monoclinic In3Ga4P6As (#8) by mTASK → calculated energy gap 2.17 eV
LaNi2SiN (Cmcm) by r²SCAN → calculated energy gap 0.00 eV
monoclinic SiH2F2 (#15) by G0W0+BSE → electron–hole binding energy of the lowest direct excitonic state 2.535 eV, optical gap (lowest bright exciton) 9.072 eV, n(589 nm) with excitonic effects 1.440
orthorhombic strontium arsenide (#71) by TASK → harmonic average of the effective mass of holes over crystal directions 0.810 m_e
Cs3TaO4 (I-42m) by DD-RSH-CAM → calculated smallest direct gap 6.713 eV
tetragonal Sc3AuIn2 (#123) by MACE-MPA-0 (machine-learned potential) → elastic stiffness c44 49.94 GPa, Hill-averaged Poisson ratio 0.311, speed of sound (longitudinal, polycrystalline) 3.727 km/s, transverse wave speed c_T in a polycrystalline solid 1.950 km/s, elastic Debye temperature θ_D 232.5 K
monoclinic Cu2MnSiSSe3 (#8), on the lattice of Cu2CdSiSSe3 by LDA → maximum local spin moment 4.081 μ_B
trigonal Nb3Al2Mo4 (#164) by vdW-DF → density of states within about 0.2 eV of the Fermi energy 0.652 states/eV per atom
trigonal silicon diselenide (#164) by SCAN0 → calculated smallest direct gap 2.831 eV
rhombohedral Al6BSb7 (#160) by optB88-vdW → calculated energy gap 0.00 eV
Mo3VS8 (P-6m2) by vdW-DF2 → volume 20.1 Å³/atom
cubic CaMnAu2 (#225) by SevenNet-l3i5 (machine-learned potential) → elastic stiffness c11 92.62 GPa, elastic stiffness c12 69.31 GPa, elastic stiffness c44 -8.62 GPa
rhombohedral InBi2Te4 (#160), R3m order with 30% unlike pairs by PET-OMat-S (machine-learned potential) (remark: doubtful: it includes the strain energy of another functional's geometry) → energy difference ΔE with respect to the R-3m arrangement having 40% dissimilar-atom pairs 15.16 meV atom⁻¹
tetragonal Sc2TeSe (#123) by PBEsol → formation enthalpy -1.35 eV/atom
triclinic Ag2B2S3Se (#1), P1 order with 40% unlike pairs by PBEsol (remark: doubtful: a label or description may not fit the structure that was computed) → energy difference ΔE with respect to the C2 arrangement having 46% dissimilar-atom pairs 2.986 meV atom⁻¹
ZnTe (F-43m), +2.4% shear strain between [110] and [001] by HSE06 → mean nearest-neighbor separation 2.651 angstrom, minimum first-shell coordination distance d_min of Te 2.651 angstrom, maximum first-shell Te–neighbour separation r_max 2.672 angstrom
orthorhombic Tl2Ag2SeS (#46) by r²SCAN → harmonic average of the effective mass of holes over crystal directions 0.656 m_e, ΔE relative to the P4mm configuration 0.250 meV atom⁻¹
Ba2Cu2Cd2S5 (C2/m) by r2SCAN+D3(BJ)-ATM → harmonic average of the effective mass of holes over crystal directions 0.740 m_e
monoclinic Co2AgPd (#11), on the lattice of Co2NiPd by EV93 → calculated energy gap 0.00 eV
trigonal Ge3S5Te (#156) by HSE06 → density of states within about 0.2 eV of the Fermi energy 0.183 states/eV per atom
tetragonal TiWN (#129) by rVV10 → volume 12.3 Å³/atom
monoclinic C6H8N2O2 (#14), -1% biaxial strain in the (010) plane by r2SCAN+D4 → calculated smallest direct gap 2.570 eV
monoclinic C12H14N4O2 (#14), at 3 GPa by rVV10 → calculated smallest direct gap 2.983 eV
orthorhombic GeSc2S4 (#67) by WC (remark: doubtful: it includes the strain energy of another functional's geometry) → ΔE relative to the I-4m2 configuration 5.933 meV atom⁻¹
In4Ga2Se5S (P3m1), at 4 GPa by rev-vdW-DF2 → m_e* 0.07 m_e
rhombohedral YGa6As7 (#160) by HSE06 → ρ_calc 5.053 g cm⁻³, mean nearest-neighbor separation 2.482 angstrom, a-axis length 4.058 angstrom, c-axis lattice parameter 71.32 angstrom, average distance from the Y site to its 4 nearest neighbors 2.732 angstrom
tetragonal barium copper sulfur fluoride (#129) by PBEsol (remark: without LO-TO splitting) → ω_max(Γ) 298 cm-1
hexagonal Zr4PbC2Se (#187) by r2SCAN+SOC (remark: doubtful: it includes the strain energy of another functional's geometry) → formation enthalpy -1.13 eV/atom
W8Re (I4/mmm), on the lattice of Nb8Re by r²SCAN → density of states within about 0.2 eV of the Fermi energy 0.568 states/eV per atom, Hill shear modulus 121.8 GPa, Hill-averaged Young's modulus 304.4 GPa, elastic stiffness c11 376.2 GPa, elastic stiffness c12 117.3 GPa, elastic stiffness c13 110.4 GPa
trigonal Zn2Hg2SSe3 (#156) by PET-MAD-S 1.6 (machine-learned potential) → formation enthalpy -0.54 eV/atom
trigonal Ti3TaAl2C2 (#164) by PBEsol → calculated energy gap 0.00 eV
C10H14O4Pt (P-1) by PET-OMat-S+D3(BJ) (machine-learned potential) → lowest zone-center optical phonon frequency (negative if imaginary) 72.11 cm-1